Calculated properties

Calculations on F on N's site in BN (F-43m) (neutral) with hybrid DFT (HSE06) (remark: from a small supercell, whose images affect the defect strongly; rough, as a distortion around the defect is nearly unstable) yield a stretching force constant between F and B (the nearest B) of 0.8 eV/Å² and a stretching force constant between F and B (the 2nd to 4th nearest B) of -2.0 eV/Å².